{"compound": "an isolated pair of neutral As and Mo atoms", "system": "lowest electronic state found, head-on collision, by centre-of-mass energy", "method": "scalar-relativistic ωB97M-V", "remark": "not checked against measurements", "distance of closest approach at 1000 eV [angstrom]": 0.621, "distance of closest approach at 3000 eV [angstrom]": 0.4466}